Simulation summary

Q: What does r²SCAN+rVV10 shifted to the HSE06 gap give for Y(NO3)3 (yttrium nitrate) (P21/c, monoclinic)?
A: The direct absorption edge (α = 1 μm⁻¹) is 5.55 eV, the computed energy difference ΔE (absorption onset minus band gap) is 0.18 eV, the direct absorption edge (α = 10 μm⁻¹) is 5.96 eV, the coefficient of direct absorption for 589 nm light is 0.00 per μm and the theoretical maximum power conversion efficiency of a 0.5 μm thick solar cell from direct absorption is 0.0 %.

Task: estimate the r²SCAN+rVV10 shifted to the HSE06 gap result for NH4PbI3 (Pnma).
Answer: direct absorption edge (α = 1 μm⁻¹) 3.22 eV, computed energy difference ΔE (absorption onset minus band gap) 0.08 eV, direct absorption edge (α = 10 μm⁻¹) 3.82 eV, coefficient of direct absorption for 589 nm light 0.00 per μm and theoretical maximum power conversion efficiency of a 0.5 μm thick solar cell from direct absorption 2.6 %

Task: estimate the r²SCAN shifted to the HSE06 gap result for EuAl2S4 (europium thioaluminate) (Cccm, orthorhombic).
Answer: direct absorption edge (α = 1 μm⁻¹) 3.38 eV, computed energy difference ΔE (absorption onset minus band gap) 0.17 eV, direct absorption edge (α = 10 μm⁻¹) 7.13 eV, coefficient of direct absorption for 589 nm light 0.00 per μm and theoretical maximum power conversion efficiency of a 0.5 μm thick solar cell from direct absorption 1.8 %

Task: estimate the r²SCAN+rVV10 shifted to the HSE06 gap result for Sr2GeS4 (P21/m).
Answer: direct absorption edge (α = 1 μm⁻¹) 3.54 eV, computed energy difference ΔE (absorption onset minus band gap) 0.12 eV, direct absorption edge (α = 10 μm⁻¹) 4.48 eV, coefficient of direct absorption for 589 nm light 0.00 per μm and theoretical maximum power conversion efficiency of a 0.5 μm thick solar cell from direct absorption 1.0 %

Task: estimate the r²SCAN shifted to the HSE06 gap result for CuMg2V2O8 (P21/c, monoclinic).
Answer: direct absorption edge (α = 1 μm⁻¹) 3.83 eV, computed energy difference ΔE (absorption onset minus band gap) 0.24 eV, direct absorption edge (α = 10 μm⁻¹) 5.05 eV, coefficient of direct absorption for 589 nm light 0.00 per μm and theoretical maximum power conversion efficiency of a 0.5 μm thick solar cell from direct absorption 0.2 %

Q: What does r²SCAN+U shifted to the HSE06 gap give for KCdCrF6 (P-31c)?
A: The direct absorption edge (α = 1 μm⁻¹) is 5.82 eV, the computed energy difference ΔE (absorption onset minus band gap) is 0.19 eV, the direct absorption edge (α = 10 μm⁻¹) is 8.37 eV, the coefficient of direct absorption for 589 nm light is 0.00 per μm and the theoretical maximum power conversion efficiency of a 0.5 μm thick solar cell from direct absorption is 0.0 %.

Task: estimate the r²SCAN+rVV10 shifted to the HSE06 gap result for NaLiTlCl3 (P21/m, monoclinic).
Answer: direct absorption edge (α = 1 μm⁻¹) 5.12 eV, computed energy difference ΔE (absorption onset minus band gap) 0.04 eV, direct absorption edge (α = 10 μm⁻¹) 5.62 eV, coefficient of direct absorption for 589 nm light 0.00 per μm and theoretical maximum power conversion efficiency of a 0.5 μm thick solar cell from direct absorption 0.0 %

Task: estimate the r²SCAN shifted to the HSE06 gap result for PuBrF2 (Cmcm, orthorhombic).
Answer: direct absorption edge (α = 1 μm⁻¹) 3.46 eV, computed energy difference ΔE (absorption onset minus band gap) 0.11 eV, direct absorption edge (α = 10 μm⁻¹) 3.47 eV, coefficient of direct absorption for 589 nm light 0.00 per μm and theoretical maximum power conversion efficiency of a 0.5 μm thick solar cell from direct absorption 1.4 %